Simulation summary

When an O atom (bonded to 1 H at 0.99 Å and 2 Si at 1.75 to 1.86 Å; bonded to the added H; 0.9 Å into the amorphous SiO2 from the interface) at interstitial H (charge +1; 1.4 Å into the amorphous SiO2 from the interface) in a stack of Si(111)–SiO2 interface is calculated with PBEsol ΔSCF on HSE06 geometries (remark: atoms' shifts narrowly missed their lab check; one small model of the interface), the EB − ⟨EB⟩ for O 1s (average taken inside the amorphous SiO2 without the defect) is 1.88 eV, the initial-state contribution to the O 1s core-level shift relative to the mean line position inside defect-free amorphous SiO2 is 2.88 eV and the ΔBE(O 1s), final-state component, w.r.t. avg. BE inside defect-free a-SiO2 is -1.00 eV.
We ran PBEsol ΔSCF on HSE06 geometries on an O atom (bonded to 1 H at 0.98 Å, 1 Ga at 1.99 Å and 1 In at 2.18 Å; bonded to the added H; 5.4 Å into the amorphous InGaZn4O7 from the interface) at Si on Zn's site with added H (charge +3; 3.7 Å into the amorphous InGaZn4O7 from the interface) in a stack of amorphous HfO2/amorphous InGaZn4O7 heterostructure (remark: atoms' shifts narrowly missed their lab check; one small model of the interface; includes a wider rearrangement of the stack) and found that its change in the same atom's O 1s binding energy on introducing the defect is 2.25 eV, its ΔEB^initial(O 1s) vs. the same atom without the defect is 1.66 eV and its final-state contribution to the O 1s core-level shift relative to the same atom without the defect is 0.59 eV.
When Hf on La's site next to a vacancy of La in hexagonal La2O3 (P-3m1) (charge -2, on the O site with 4 La at 2.37 to 2.45 Å, atom: O with 3 La at 2.29 to 2.32 Å, 2.5 Å from the defect) is calculated with PBEsol ΔSCF on r2SCAN geometries (remark: such values missed their lab check), the O 1s core-level shift relative to the same site in the perfect crystal is -0.58 eV and the O 1s core-level binding energy shift relative to the average over O sites in the perfect crystal is -0.45 eV.
When an O atom (neighbours In at 2.08 Å (which has 5 O), In at 2.12 Å (5 O), In at 2.12 Å (5 O); 2.68 Å from the defect) at an O vacancy (charge +2; the missing O was bonded to 3 In; nearest metals In at 2.4 Å, In at 2.6 Å, In at 2.8 Å, In at 2.8 Å and Ga at 2.9 Å) in amorphous In-Ga oxide (In:Ga = 3:1) is calculated with HSE06 ΔSCF on r2SCAN geometries (remark: not checked against measurements; a learned potential made the glass; without the cell's charged background, about 0.2 eV higher per unit of positive charge), the oxygen 1s core-level binding energy minus its mean value in the film without defects is 0.11 eV.
When an O atom (bonded to 3 Si at 1.73 to 1.96 Å; 0.4 Å from the defect's centre; 1.1 Å into the 4H-SiC from the interface) at a C vacancy (charge 0; 0.8 Å into the 4H-SiC from the interface) in a stack of SiO2 on 4H-SiC(11-20) is calculated with r2SCAN ΔSCF on HSE06 geometries (remark: atoms' shifts narrowly missed their lab check; one small model of the interface; atoms move off their sites; includes this model's interface dipole), the EB − ⟨EB⟩ for O 1s (average taken inside the amorphous SiO2 without the defect) is 0.22 eV.
When a complex of a substitutional Ga impurity at the Zn site and a substitutional Cu impurity at the Zn site in wurtzite zinc oxide (charge 0, atom: O with 1 Ga at 1.88 Å and 3 Zn at 2.01 to 2.03 Å, 1.9 Å from the defect) is calculated with PBEsol ΔSCF on r2SCAN geometries (remark: such values missed their lab check), the O 1s core-level shift (CLS) referenced to the ideal bulk crystal is 0.57 eV.
When an O atom (bonded to 2 Al at 1.75 to 1.76 Å and 1 Ga at 1.94 Å; 3.9 Å from the defect's centre; 1.2 Å into the amorphous Al2O3 from the interface) at an O vacancy with 2 N in place of 2 O beside it (charge +2; 0.8 Å into the amorphous InGaZnO4 from the interface) in a stack of amorphous Al2O3/amorphous InGaZnO4 heterostructure is calculated with PBEsol ΔSCF on HSE06 geometries (remark: atoms' shifts narrowly missed their lab check; one small model of the interface; includes a wider rearrangement of the stack), the change in the same atom's O 1s binding energy on introducing the defect is 1.02 eV, the ΔEB^initial(O 1s) vs. the same atom without the defect is 1.52 eV and the final-state contribution to the O 1s core-level shift relative to the same atom without the defect is -0.50 eV.
When an O atom (bonded to 2 Hf at 1.89 to 2.01 Å with an angle of 116°; 2.7 Å from the defect's centre; 0.3 Å into the monoclinic HfO2 from the interface) at interstitial H (charge -1; 0.4 Å into the monoclinic HfO2 from the interface) in a stack of (001)-oriented monoclinic HfO2 on amorphous SiO2 is calculated with r2SCAN ΔSCF on HSE06 geometries (remark: atoms' shifts narrowly missed their lab check; one small model of the interface), the change in the same atom's O 1s binding energy on introducing the defect is -0.48 eV.
We ran r2SCAN ΔSCF on an O atom (neighbours Zn at 1.86 Å (which has 3 O), Zn at 1.95 Å (4 O), Zn at 2.14 Å (4 O), In at 2.17 Å (5 O); 2.46 Å from the defect) at an O vacancy (charge +2; the missing O was bonded to 1 In and 3 Zn; nearest metals Zn at 2.0 Å, Zn at 2.2 Å, Zn at 2.5 Å, In at 2.6 Å and In at 3.3 Å) in indium zinc oxide (amorphous, 1 In per 5 Zn) (remark: not checked against measurements; a learned potential made the glass; without the cell's charged background, about 0.2 eV higher per unit of positive charge) and found that its oxygen 1s core-level binding energy minus its mean value in the film without defects is 0.49 eV.
When an O atom (in C5H8O2; bonded to C, and to Si of the surface; accepting an H bond from O) of reacted acetylacetone (enol) (turned into C6H11O2 (with CH3 from the slab, on Si)) on amorphous SiO2 with 2.1 OSiMe3 and 2.1 OH per nm² (coverage 0.69 per nm²) is calculated with r2SCAN ΔSCF on r2SCAN+rVV10 geometries (remark: not checked against measurements; one small patch, and a learned potential made the glass; the surface is metastable, as it has a lower form; other products may be lower), the O 1s binding energy shift relative to O bonded to C in gas-phase acetylacetone is -0.59 eV, the initial-state part of the O 1s shift (relative to O bonded to C in gaseous Hacac) is 0.10 eV and the screening contribution to the O 1s CLS vs. O bonded to C in gas-phase acacH is -0.69 eV.
We ran PBEsol ΔSCF on HSE06 geometries on an O atom (bonded to 2 Si at 1.61 to 1.62 Å with an angle of 153°; 2.5 Å from the defect's centre; 4.9 Å into the amorphous SiO2 from the other interface) at an O vacancy (charge 0; 5.5 Å into the amorphous SiO2 from the interface) in a stack of SiO2 on Si0.75Ge0.25(110) strained to Si (remark: atoms' shifts narrowly missed their lab check; one small model of the interface) and found that its change in the same atom's O 1s binding energy on introducing the defect is -0.12 eV, its ΔEB^initial(O 1s) vs. the same atom without the defect is 0.14 eV and its final-state contribution to the O 1s core-level shift relative to the same atom without the defect is -0.26 eV.
When Lu on Hf's site in monoclinic HfO2 (P21/c) (charge -1, atom: O with 2 Hf at 2.00 to 2.08 Å and 1 Lu at 2.14 Å, 2.1 Å from the defect) is calculated with r2SCAN ΔSCF (remark: such values missed their lab check), the O 1s core-level shift relative to the same site in the perfect crystal is -0.55 eV, the O 1s core-level binding energy shift relative to the average over O sites in the perfect crystal is -0.79 eV, the O 1s initial-state CLS vs. the equivalent site in defect-free bulk is -0.59 eV and the final-state relaxation contribution to the O 1s BE shift from the perfect-lattice value at the same site is 0.04 eV.
We ran PBEsol ΔSCF on HSE06 geometries on an O atom (bonded to 2 Al at 1.72 to 1.76 Å with an angle of 139°; 3.2 Å from the defect's centre; 1.9 Å into the amorphous Al2O3 from the interface) at a Si dangling bond (backed by three Si) with P in place of the Si (charge 0; 0.7 Å into the Si from the interface) in a stack of Si(001)–Al2O3 interface (remark: atoms' shifts narrowly missed their lab check; one small model of the interface) and found that its EB − ⟨EB⟩ for O 1s (average taken inside the amorphous Al2O3 without the defect) is -2.13 eV, its initial-state contribution to the O 1s core-level shift relative to the mean line position inside defect-free amorphous Al2O3 is -1.54 eV and its ΔBE(O 1s), final-state component, w.r.t. avg. BE inside defect-free a-Al2O3 is -0.59 eV.
We ran PBEsol ΔSCF on r2SCAN+rVV10 geometries on an O atom (bonded to H and C) of intact adsorbed HCOOH on clean (100) surface of copper (0.99 nm⁻² coverage) (remark: not checked against measurements) and found that its O 1s CLS with the bare substrate's work function added, vs. gaseous HCOOH (O site bonded to H and C) is -2.44 eV.
We ran r2SCAN ΔSCF on HSE06 geometries on an O atom (bonded to 1 H at 1.02 Å, 1 Si at 1.67 Å and 1 In at 2.20 Å; bonded to the added H; 1.7 Å into the amorphous SiO2 from the interface) at an O vacancy with added H (charge +1; 1.3 Å into the amorphous SiO2 from the interface) in a stack of amorphous SiO2/amorphous InGaZnO4 heterostructure (remark: atoms' shifts narrowly missed their lab check; one small model of the interface; includes a wider rearrangement of the stack; atoms move off their sites; the passivant doesn't stay bonded at the defect; a lower structure may be missing) and found that its change in the same atom's O 1s binding energy on introducing the defect is 1.39 eV.
We ran HSE06 ΔSCF on r2SCAN geometries on an O atom (neighbours Ga at 1.90 Å (which has 4 O), Zn at 1.92 Å (4 O), Ga at 1.95 Å (5 O), Zn at 2.40 Å (4 O); 2.44 Å from the defect) at interstitial H (charge -1; as H on metal; nearest metals Ga at 1.7 Å, Zn at 1.9 Å, Zn at 2.6 Å, Ga at 3.1 Å and Ga at 3.3 Å) in non-crystalline In–Ga–Zn oxide with [In]:[Ga]:[Zn] = 1:4:1 (remark: not checked against measurements; a learned potential made the glass; usually not the lowest form at this charge; without the cell's charged background, about 0.2 eV higher per unit of positive charge) and found that its oxygen 1s core-level binding energy minus its mean value in the film without defects is -0.51 eV.
When an O atom (in C4H10O3P; bonded to H and P; donating an H bond to O) of reacted BuPO3H2 (split into C4H10O3P (on Mo) and H (on O)) on p(2×1)-O/Mo(110) (0.5 ML, threefold hollow) (0.55 nm⁻² coverage) is calculated with r2SCAN ΔSCF on r2SCAN+rVV10 geometries (remark: not checked against measurements; other products may be lower), the core-level O 1s binding-energy shift (relative to O bonded to H and P in gaseous BuPO3H2, after adding the adsorbate-free surface's work function) is -1.00 eV, the initial-state part of the O 1s shift (relative to O bonded to H and P in gaseous BuPO3H2, after adding the adsorbate-free surface's work function) is 1.07 eV and the final-state (screening) part of the O 1s shift (relative to O bonded to H and P in gaseous BuPO3H2, after adding the adsorbate-free surface's work function) is -2.07 eV.
We ran HSE06 ΔSCF on an O atom (bonded to 3 Al at 1.80 to 2.09 Å; 3.9 Å from the defect's centre; 2.7 Å into the amorphous Al2O3 from the interface) at interstitial H (charge +1; 0.1 Å into the amorphous Al2O3 from the interface) in a stack of amorphous Al2O3/amorphous SiO2 heterostructure (remark: atoms' shifts narrowly missed their lab check; one small model of the interface; includes a wider rearrangement of the stack) and found that its change in the same atom's O 1s binding energy on introducing the defect is 1.36 eV.
We ran HSE06 ΔSCF on r2SCAN+rVV10 geometries on an O atom (in Cl2OV; bonded to V; accepting an H bond from O) of the adsorbed product of the step O-H* + VOCl3 → O-VOCl2* + HCl on hydroxylated α-Al2O3(0001) surface with 15.3 bridging OH groups per nm² (0.73 nm⁻² coverage) (remark: not checked against measurements; the product may have lower forms; less sure, as electrons probably drifted into a level that the hole pulls down) and found that its O 1s XPS chemical shift referenced to the O atom bonded to V in the free VOCl3 molecule is -3.46 eV.
We ran LAK ΔSCF on r2SCAN geometries on the O atom (of those within 4 Å) whose 1s level changes most at an O vacancy holding one H (charge -1; with two electrons trapped on metals) in amorphous In-Ga-Zn oxide (In:Ga:Zn = 10:1:1) (remark: not checked against measurements; a learned potential made the glass; without the cell's charged background, about 0.2 eV higher per unit of positive charge; most sites may ionize in a larger cell; some sites aren't minima in HSE06; some sites include a lasting rearrangement of the glass; most sites are probably less stable than at charge +1) and found that its mean core-level binding-energy shift ΔEB of O 1s (3 sites bonded to 3 In and 1 Zn, zero at the O average of the defect-free film) is -0.15 eV and its O 1s core-level shift (CLS) averaged over the 3 sites with 4 In as bonded neighbours and referenced to the mean O binding energy in the defect-free film is -0.27 eV.
We ran r2SCAN ΔSCF on HSE06 geometries on an O atom (bonded to 3 Hf at 2.03 to 2.16 Å; 4.6 Å from the defect's centre; 4.4 Å into the amorphous HfO2 from the interface) at a Si dangling bond (backed by three Si) with added O (charge -1; 0.1 Å into the amorphous HfO2 from the interface) in a stack of Si(001)–HfO2 interface (remark: atoms' shifts narrowly missed their lab check; one small model of the interface) and found that its change in the same atom's O 1s binding energy on introducing the defect is -0.47 eV.
We ran PBEsol ΔSCF on HSE06 geometries on an added O atom (bonded to 2 Si at 1.58 to 1.78 Å with an angle of 127°; 3.3 Å into the amorphous Si4O5N2 from the interface) at a Si dangling bond (backed by two N and one O) with added O (charge -1; 2.7 Å into the amorphous Si4O5N2 from the interface) in a stack of Si(001)–Si4O5N2 interface (remark: atoms' shifts narrowly missed their lab check; one small model of the interface) and found that its EB − ⟨EB⟩ for O 1s (average taken inside the amorphous Si4O5N2 without the defect) is -2.16 eV, its initial-state contribution to the O 1s core-level shift relative to the mean line position inside defect-free amorphous Si4O5N2 is -1.91 eV and its ΔBE(O 1s), final-state component, w.r.t. avg. BE inside defect-free a-Si4O5N2 is -0.25 eV.
When an O atom (neighbours Ga at 1.93 Å (which has 4 O), Ga at 1.99 Å (4 O), In at 2.19 Å (5 O), In at 2.36 Å (6 O); 2.33 Å from the defect) at an O vacancy holding one H (charge +1; as H on metal; the missing O was bonded to 1 In and 2 Ga; nearest metals Ga at 1.9 Å, Ga at 2.1 Å, In at 2.2 Å, Ga at 3.6 Å and Ga at 3.6 Å) in amorphous In-Ga oxide (In:Ga = 1:5) is calculated with LAK ΔSCF on r2SCAN geometries (remark: not checked against measurements; a learned potential made the glass; without the cell's charged background, about 0.2 eV higher per unit of positive charge), the oxygen 1s core-level binding energy minus its mean value in the film without defects is 0.86 eV.
When an O atom (neighbours Ga at 1.87 Å (which has 4 O), In at 2.06 Å (4 O), In at 2.09 Å (5 O)) in non-crystalline In–Ga–Zn oxide with [In]:[Ga]:[Zn] = 2:1:2 (undefected host, quenched structure no. 7) is calculated with r2SCAN ΔSCF (remark: not checked against measurements; a learned potential made the glass), the oxygen 1s core-level binding energy minus its mean value in the film without defects is 0.33 eV.